Calculations on CdI2-type silicon(IV) sulfide with r2SCAN+D3(BJ) yield a mean electron mass of 0.38 electron masses. Calculations on tetragonal SrRhNiSb2 (P4/nmm, #129) with MACE-MPA-0 (machine-learned potential) yield a volume of 21.7 Å³ per atom.